Sn substituting for Ga in Sc2GaAlO6 (R3) (1 in 4) was studied in DFT-PBEsol, where its calculated largest gap near E_F equals 3.179 eV and its calculated highest occupied to lowest unoccupied eigenvalue gap equals 0.162 eV.
GeBi₂Se₂Te₂ (R3m) was studied in rev-vdW-DF2, where its calculated largest gap near E_F equals 0.481 eV and its calculated highest occupied to lowest unoccupied eigenvalue gap equals 0.481 eV.
Within r2SCAN+rVV10, Sc₂InN₃ (Immm) (+2.4% in-plane biaxial strain, (001)-oriented (pseudocubic {110})) is found to have a calculated largest gap near E_F of 1.562 eV and a calculated highest occupied to lowest unoccupied eigenvalue gap of 1.562 eV.
Within PBE0@PBE, Ga₂AlAs₃ (P3m1) is found to have a calculated largest gap near E_F of 1.851 eV and a calculated highest occupied to lowest unoccupied eigenvalue gap of 1.851 eV.
Within DFT-r2SCAN, the point defect As(Te) (6-fold site) in a sheet of Sb₂SeTe₂ (12.5% As-doped) is found to have a calculated largest gap near E_F of 0.883 eV and a calculated highest occupied to lowest unoccupied eigenvalue gap of 0.000 eV.
Within HSE06@PBE, Cd₃ZnS₂Se₂ (P3m1) is found to have a calculated largest gap near E_F of 1.525 eV and a calculated highest occupied to lowest unoccupied eigenvalue gap of 1.525 eV.
YSeH (P-6m2) was studied in DFT-PBEsol, where its calculated largest gap near E_F equals 1.359 eV and its calculated highest occupied to lowest unoccupied eigenvalue gap equals 1.359 eV.
Within HSEsol, the neutral point defect Al(Cu) in 2H delafossite CuAlO₂ (32-atom simulation cell, -2.4% equibiaxial strain parallel to (0001)) is found to have a calculated largest gap near E_F of 1.112 eV.